Computed values

Np(HF$_2$)F$_4$ (C2/m) by r2SCAN+rVV10 => avg. Bader charge (Np) 3.04 e, avg. Bader charge (H) 0.76 e, avg. Bader charge (F) -0.63 e